DFT results

## cubic CaVO3 (Pm-3m)
r2SCAN+rVV10 results
formation energy: -3.06 eV/atom

## In4GeSb2Se (I-42m)
HSE06 results
formation energy: -0.24 eV/atom

## Au₃BiGaSb (P2₁/m, No. 11)
HSE06 results
remark: doubtful: it includes the strain energy of another functional's geometry
formation energy: -0.04 eV/atom

## Sn4Ge4SeSTe6 (P-1)
LDA results
remark: doubtful: it includes the strain energy of another functional's geometry
formation energy: -0.19 eV/atom

## ReTe₂ (rhenium telluride) (P3̄m1, No. 164)
PBEsol results
remark: doubtful: it includes the strain energy of another functional's geometry
formation energy: 0.30 eV/atom

## VMnFeMg intermetallic (P4̄3m, No. 215)
r²SCAN results
remark: doubtful
formation energy: 0.03 eV/atom

## IrO₁₀Si₄ (P4/ncc, No. 130)
BEEF-vdW results
formation energy: -2.26 eV/atom

## PbCdTe2 (P4/mmm)
HSE06 results
remark: doubtful: it includes the strain energy of another functional's geometry
formation energy: -0.08 eV/atom

## Sc₂PtAl₄Ge₂ (scandium platinum aluminum germanide) (I4/mmm, No. 139)
SevenNet-0 (machine-learned potential) results
formation energy: -0.73 eV/atom

## TlRhS₂ (thallium rhodium sulfide) (R3m, No. 160)
HSE06 results
formation energy: -0.58 eV/atom

## V2Se3 (R-3c)
r²SCAN results
remark: not the ground state; doubtful
formation energy: -0.75 eV/atom

## K2PdHg2Cl8 (C2/m)
PET-OMat-S (machine-learned potential) results
remark: doubtful: it includes the strain energy of another functional's geometry
formation energy: -1.17 eV/atom

## Al₂MgS₂Se₂ (C2, No. 5)
HSE06 results
formation energy: -1.21 eV/atom

## Zr₅Bi₄ intermetallic (P6₃/mcm, No. 193)
PET-MAD-S 1.6 (machine-learned potential) results
formation energy: -0.42 eV/atom

## HgMg₂S₂Te (P3m1, No. 156)
HSE06 results
formation energy: -0.96 eV/atom

## CsTlCu₂F₄ (cesium thallium copper fluoride) (I222, No. 23)
r²SCAN results
formation energy: -1.80 eV/atom

## BaTiPb₂O₆ (barium titanium lead oxide) (P4mm, No. 99)
MACE-MPA-0 (machine-learned potential) results
formation energy: -2.15 eV/atom

## NbPt₂ intermetallic (Fd3̄m, No. 227)
r2SCAN-L results
formation energy: -0.24 eV/atom

## RuIrNi2Al4 (Pmm2)
MACE-MPA-0 (machine-learned potential) results
formation energy: -0.75 eV/atom

## CoPtIr₂Si₄ (cobalt platinum iridium silicide) (Pm, No. 6)
MACE-MPA-0 (machine-learned potential) results
formation energy: -0.66 eV/atom

## AuPd₂In₂ intermetallic (I4mm, No. 107)
optB88-vdW results
remark: doubtful: it includes the strain energy of another functional's geometry
formation energy: -0.18 eV/atom

## O₅Sb₂ (C2/c, No. 15)
WC results
remark: doubtful: it includes the strain energy of another functional's geometry
formation energy: -1.32 eV/atom
observed: formation enthalpy = -230 kcal/mol, or -1.425 eV/atom (291 K)

## ordered Al₀.₅Ga₀.₅N (P3m1, No. 156), ordered, space group P3m1, 12% unlike pairs
PET-MAD-S 1.6+D3(BJ) (machine-learned potential) results
formation energy: -1.20 eV/atom

## Ca₆Al₂O (calcium aluminum oxide) (Fm3̄m, No. 225)
SevenNet-l3i5 (machine-learned potential) results
formation energy: -0.73 eV/atom

## Hg5ZnSTe5 (P3m1)
PBEsol results
formation energy: -0.18 eV/atom

## CaMgPH (P63mc)
HSE06 results
remark: doubtful: it includes the strain energy of another functional's geometry
formation energy: -0.86 eV/atom

## KRbCd2Sb2Cl12 (C2)
SCAN results
remark: doubtful: it includes the strain energy of another functional's geometry
formation energy: -1.39 eV/atom

## Ge₃P₄Pd (I4̄2m, No. 121)
optB86b-vdW results
remark: doubtful: it includes the strain energy of another functional's geometry
formation energy: -0.08 eV/atom

## Hf3B2 (P4/mbm)
HSE06 results
formation energy: -0.44 eV/atom

## SrHfSb (strontium hafnium antimonide) (I4/mmm, No. 139)
optB86b-vdW results
remark: doubtful: it includes the strain energy of another functional's geometry
formation energy: -0.61 eV/atom

## BiFe₂NPSr₂ (Cm, No. 8)
r²SCAN results
remark: doubtful: it includes the strain energy of another functional's geometry
formation energy: -0.61 eV/atom

## HfMn₂O₈Te (Cmmm, No. 65), magnetic ordering: ferromagnetic
r²SCAN results
remark: doubtful: it relaxed to a cell whose proportions differ from the given one's by over 8%
formation energy: -2.20 eV/atom